Calculated properties

Crystal, Symmetry, System, Method, Formation energy [eV/atom], experiment
Cr2Nb3WO12, I41md, -, r²SCAN+U, -2.6, -
V2AlAs3, #4, -, r²SCAN+rVV10, -0.6, -
Hf5Nb3, R-3m, -, DFT (r2SCAN), 0.1, -
CoGeNS2, #14, -, r²SCAN+rVV10, -0.2, -
RhOF, #62, -, DFT (r2SCAN), -1.2, -
Fe4Pt3Ga, #139, -, DFT (r2SCAN), -0.3, -
BaMn4N3, #123, -, DFT (r2SCAN), -0.4, -
Zn2Ga2O5, #20, -, DFT (r2SCAN), -1.9, -
Ta6Si, #65, -, DFT (r2SCAN), -0.1, -
MgSi2C2O, #160, -, DFT (r2SCAN), -1.1, -
MnGeO3(TeO3), #143, -, r²SCAN+U+rVV10, -1.6, -
LaBiZnO4, #19, -, r²SCAN+rVV10, -2.3, -
scandium sesquioxide, #167, -, DFT (r2SCAN), -3.8, Sc2O3 (Ia-3): formation enthalpy = -1918.8 kJ/mol (298 K)
NaLiS, #129, -, r²SCAN+rVV10, -1.4, -
Nb2V3Sb4, #12, -, DFT (r2SCAN), -0.3, -
MnGaAlTe3Se, #31, -, r²SCAN+rVV10, -0.6, -
Hf2SiN4, #227, -, DFT (r2SCAN), -1.4, -
PdScTe3, #143, non-spin-polarized, r²SCAN+rVV10, -0.9, -
Ba2Fe6O11, C2, -, hybrid DFT (HSE06), -2.0, -
InTaF8, #14, -, r²SCAN+rVV10, -3.2, -
Zn2ZrS4, #8, -, r²SCAN+rVV10, -1.3, -
trisodium niobate, #217, -, DFT (r2SCAN), -2.4, -
Li3Cu2Mg2Cr3O10, #12, -, r²SCAN+U, -2.2, -
CaGa2WTe6, #2, -, DFT (r2SCAN), -0.6, -
In2HfO5, #14, -, DFT (r2SCAN), -2.5, -
Ba2PdO3, #71, -, DFT (r2SCAN), -2.2, -
LiCaFeN2, #156, -, r²SCANh, -0.7, -
YCoMnF7, #186, -, r²SCAN+U, -3.2, -
TcAu2Tl5, #174, -, DFT (r2SCAN), 0.0, -
Fe9O14, P-1, -, r²SCAN+U, -1.6, -
NaSrI3, #148, -, DFT (r2SCAN), -1.8, -
Zr2FeRh, #225, -, DFT (r2SCAN), -0.4, -